The (001) face of PdZrTe (P4/nmm) was studied in r²SCAN, where its γ_surf equals 0.27 J/m2.

Within r²SCAN, the (201) face of ScTiCo₂Si₂ (P2₁/m) is found to have a γ_surf of 2.03 J/m2.